Calculations on orthorhombic IrCa2Si in Amm2 with rev-vdW-DF2 yield a density of electronic states g(E) within roughly 0.2 eV on either side of the Fermi level of 0.542 states/eV per atom and a mean magnitude of the group velocity on the Fermi surface of 3.769 10⁵ m/s.
Calculations on rocksalt InTe (+2.4% biaxial strain in (111), no Poisson relaxation) with WC yield a density of electronic states g(E) within roughly 0.2 eV on either side of the Fermi level of 0.528 states/eV per atom and a mean magnitude of the group velocity on the Fermi surface of 8.929 10⁵ m/s.
Calculations on orthorhombic Mo2TiSi6 in C222 with WC yield a density of electronic states g(E) within roughly 0.2 eV on either side of the Fermi level of 0.372 states/eV per atom.
With HSE06 hybrid DFT, we obtain for Cu4ZnAl in C2/m (+1.5% biaxial strain in the (100) plane) a density of electronic states g(E) within roughly 0.2 eV on either side of the Fermi level of 0.218 states/eV per atom, an energy relative to the unstrained structure of 3.944 meV atom⁻¹ and an average in-plane stress (σ_xx + σ_yy)/2 (tensile > 0) of 3.132 GPa.
Calculations on tetragonal Al2CuAg in I-4m2 (same cell size and shape as AgCuZn2) with DFT-LDA yield a density of electronic states g(E) within roughly 0.2 eV on either side of the Fermi level of 0.342 states/eV per atom and a mean magnitude of the group velocity on the Fermi surface of 8.928 10⁵ m/s.
Calculations on cubic ScGd3S in Pm-3m with optB86b-vdW+U yield a density of electronic states g(E) within roughly 0.2 eV on either side of the Fermi level of 1.360 states/eV per atom, a spin polarization near E_F of -10.94 % and a maximum local spin moment of 7.016 μB.
Calculations on orthorhombic RuCr3 in Immm with r2SCAN meta-GGA yield a density of electronic states g(E) within roughly 0.2 eV on either side of the Fermi level of 1.049 states/eV per atom and a mean magnitude of the group velocity on the Fermi surface of 3.478 10⁵ m/s.
With DFT (PBEsol), we obtain for W2RuPt in P4/mmm a density of electronic states g(E) within roughly 0.2 eV on either side of the Fermi level of 0.508 states/eV per atom, a mean magnitude of the group velocity on the Fermi surface of 6.143 10⁵ m/s, a VRH shear modulus G of 183.5 GPa, a Hill-averaged Young's modulus of 465.7 GPa, an elastic stiffness constant C11 of 479.6 GPa and an elastic stiffness constant C12 of 300.3 GPa.
Calculations on TiMoN in Pmn21 with HSE06 hybrid DFT yield a density of electronic states g(E) within roughly 0.2 eV on either side of the Fermi level of 0.402 states/eV per atom.
With DFT (PBEsol), we obtain for tetragonal AuBaSi2Ge in I4mm a density of electronic states g(E) within roughly 0.2 eV on either side of the Fermi level of 0.234 states/eV per atom, a VRH shear modulus G of 44.69 GPa, a Hill-averaged Young's modulus of 112.8 GPa, an elastic stiffness constant C11 of 127.5 GPa, an elastic stiffness constant C12 of 70.97 GPa and an elastic stiffness constant C13 of 47.25 GPa.
Calculations on orthorhombic Pt3Mo5 in Cmmm (same cell size and shape as Nb5Pt3) with DFT-LDA yield a density of electronic states g(E) within roughly 0.2 eV on either side of the Fermi level of 1.079 states/eV per atom.
Calculations on monoclinic ordered InSbSe0.5S0.5Te2 in P2/m with HSE06+D3(BJ) yield a density of electronic states g(E) within roughly 0.2 eV on either side of the Fermi level of 0.207 states/eV per atom, a VRH shear modulus G of 21.67 GPa, a Hill-averaged Young's modulus of 56.02 GPa and a VRH Poisson's ratio of 0.293.
With r2SCAN meta-GGA, we obtain for cubic AlZnRhIr in F-43m ((110)-plane biaxial strain: -0.8%) a density of electronic states g(E) within roughly 0.2 eV on either side of the Fermi level of 0.234 states/eV per atom, a mean magnitude of the group velocity on the Fermi surface of 9.715 10⁵ m/s, an energy relative to the unstrained structure of 2.334 meV atom⁻¹ and an average in-plane stress (σ_xx + σ_yy)/2 (tensile > 0) of -3.576 GPa.
Calculations on tetragonal In5NiTi in P4/mmm with BEEF-vdW yield a density of electronic states g(E) within roughly 0.2 eV on either side of the Fermi level of 0.704 states/eV per atom.
With r2SCAN meta-GGA, we obtain for rhombohedral ZnIr3Y2 in R-3m a density of electronic states g(E) within roughly 0.2 eV on either side of the Fermi level of 0.632 states/eV per atom, a direction-averaged ω_p of 3.761 eV, an intraband plasma energy for polarisation parallel to the basal plane of 3.541 eV, a c-axis unscreened plasma energy of 4.165 eV, a bulk resistivity × MFP, directional mean of 14.47 10⁻¹⁶ Ω m² and a basal-plane ρλ of 15.08 10⁻¹⁶ Ω m².
Calculations on cubic Ru2TaZr in Fm-3m with HSE06 hybrid DFT yield a density of electronic states g(E) within roughly 0.2 eV on either side of the Fermi level of 0.527 states/eV per atom, a mean magnitude of the group velocity on the Fermi surface of 4.882 10⁵ m/s, a VRH shear modulus G of 79.12 GPa, a Hill-averaged Young's modulus of 213.6 GPa, an elastic stiffness constant C11 of 333.3 GPa and an elastic stiffness constant C12 of 189.0 GPa.
Calculations on cubic LiNiRhSc in F-43m with HSEsol yield a density of electronic states g(E) within roughly 0.2 eV on either side of the Fermi level of 0.255 states/eV per atom and a mean magnitude of the group velocity on the Fermi surface of 8.552 10⁵ m/s.
Calculations on orthorhombic NbW2TiSi4 in Pmm2 with SCAN yield a density of electronic states g(E) within roughly 0.2 eV on either side of the Fermi level of 0.441 states/eV per atom.
With DFT (PBEsol), we obtain for cubic InCu3 in Pm-3m a density of electronic states g(E) within roughly 0.2 eV on either side of the Fermi level of 0.286 states/eV per atom, a mean magnitude of the group velocity on the Fermi surface of 11.52 10⁵ m/s, a direction-averaged ω_p of 8.823 eV and a bulk resistivity × MFP, directional mean of 7.585 10⁻¹⁶ Ω m².
With AM05, we obtain for tetragonal ZrNbN in P4/nmm (same cell size and shape as NbMoN) a density of electronic states g(E) within roughly 0.2 eV on either side of the Fermi level of 0.543 states/eV per atom.
Calculations on cubic Hf3MgN in Pm-3m with DFT (PBEsol) yield a density of electronic states g(E) within roughly 0.2 eV on either side of the Fermi level of 0.506 states/eV per atom, a VRH shear modulus G of 74.51 GPa, a Hill-averaged Young's modulus of 191.1 GPa, an elastic stiffness constant C11 of 249.3 GPa, an elastic stiffness constant C12 of 94.81 GPa and an elastic stiffness constant C44 of 72.73 GPa.
Calculations on orthorhombic LuGeBi in Cmcm with DFT (PBEsol) yield a density of electronic states g(E) within roughly 0.2 eV on either side of the Fermi level of 0.388 states/eV per atom, a VRH shear modulus G of 36.05 GPa, a Hill-averaged Young's modulus of 92.45 GPa, a VRH Poisson's ratio of 0.282, a v_L (polycrystal) of 3.338 km/s and a S-wave velocity of the polycrystalline material of 1.839 km/s.
Calculations on hexagonal Rh5Mo in P-62m with AM05 yield a density of electronic states g(E) within roughly 0.2 eV on either side of the Fermi level of 1.142 states/eV per atom.
Calculations on trigonal Nb2C in P-3m1 (uniaxial strain ε = -1.2% along [0001]) with MS1 yield a density of electronic states g(E) within roughly 0.2 eV on either side of the Fermi level of 0.394 states/eV per atom, a mean magnitude of the group velocity on the Fermi surface of 3.243 10⁵ m/s, an energy relative to the unstrained structure of 2.569 meV atom⁻¹ and an axial stress under uniaxial loading (tensile positive) of -4.721 GPa.